N-doped (11-24)[1-100] symmetric tilt grain boundary in hcp Ru, interstitial, 1.55 solute atoms per nm² by LAK + Landauer transport (remark: the same calculation in r2SCAN missed its lab check on pure metals' clean boundaries; may not be converged) -> impurity-induced excess boundary resistance (resistance × area) -0.092 fΩ m², area-normalized resistance 0.657 fΩ m², average reflection probability R 53.7 %, Landauer conductance per unit area 0.8182 ×10¹⁵ S/m²
P at the Σ11 (332)[1-10] symmetric tilt grain boundary in bcc Mo, interstitial, 4.3 solute atoms per nm² by r2SCAN + Landauer transport (remark: this method missed its lab check on pure metals' clean boundaries; the solute changed the boundary's structure; may not be converged) -> impurity-induced excess boundary resistance (resistance × area) 0.335 fΩ m², area-normalized resistance 1.25 fΩ m², average reflection probability R 60.1 %, Landauer conductance per unit area 0.4809 ×10¹⁵ S/m²
S interstitial at the asymmetric Σ75 (3 -4 0)/(2 -11 10) grain boundary in fcc Cu (misorientation 52.2°), site ranked 1 of 62 from the most stable by a learned potential, 1.04 solute atoms per nm² by LAK + Landauer transport (remark: the same calculation in r2SCAN missed its lab check on pure metals' clean boundaries; the solute changed the boundary's structure) -> impurity-induced excess boundary resistance (resistance × area) 0.114 fΩ m², area-normalized resistance 0.316 fΩ m², average reflection probability R 26.9 %, Landauer conductance per unit area 0.8521 ×10¹⁵ S/m²
S at the Σ7 (321)[-111] symmetric tilt grain boundary in fcc Ir, substituting for Ir, 1.21 solute atoms per nm² by LAK + Landauer transport (remark: the same calculation in r2SCAN missed its lab check on pure metals' clean boundaries; may not be converged) -> impurity-induced excess boundary resistance (resistance × area) 0.005 fΩ m², area-normalized resistance 0.822 fΩ m², average reflection probability R 61.8 %, Landauer conductance per unit area 0.7524 ×10¹⁵ S/m²
substitutional Ti on Ru sites at the Σ3 (112)[1-10] STGB in CsCl-structured RuAl, 1.15 solute atoms per nm² by r2SCAN + Landauer transport (remark: this method missed its lab check on pure metals' clean boundaries; may not be converged) -> impurity-induced excess boundary resistance (resistance × area) 0.229 fΩ m², area-normalized resistance 0.884 fΩ m², average reflection probability R 54.6 %, Landauer conductance per unit area 0.6176 ×10¹⁵ S/m²
interstitial C at the Σ7 (321)[-111] symmetric tilt grain boundary in CsCl-type NiAl, 1.09 solute atoms per nm² by LAK + Landauer transport (remark: the same calculation in r2SCAN missed its lab check on pure metals' clean boundaries; may not be converged) -> impurity-induced excess boundary resistance (resistance × area) 0.151 fΩ m², area-normalized resistance 0.942 fΩ m², average reflection probability R 49.5 %, Landauer conductance per unit area 0.5262 ×10¹⁵ S/m²
H-decorated Σ5 (310)[001] symmetric tilt GB in face-centred cubic Rh, interstitial, 4.38 solute atoms per nm² by PBEsol + Landauer transport (remark: the same calculation in r2SCAN missed its lab check on pure metals' clean boundaries; may not be converged) -> impurity-induced excess boundary resistance (resistance × area) 0.009 fΩ m², area-normalized resistance 0.553 fΩ m², average reflection probability R 56.5 %, Landauer conductance per unit area 1.022 ×10¹⁵ S/m²
interstitial B at the (011) twin boundary in C54 TiSi2, 3.53 solute atoms per nm², with a the shortest axis and c the longest by r2SCAN + Landauer transport (remark: this method missed its lab check on pure metals' clean boundaries; may not be converged) -> impurity-induced excess boundary resistance (resistance × area) 1.12 fΩ m², area-normalized resistance 1.94 fΩ m², average reflection probability R 54.3 %, Landauer conductance per unit area 0.2793 ×10¹⁵ S/m²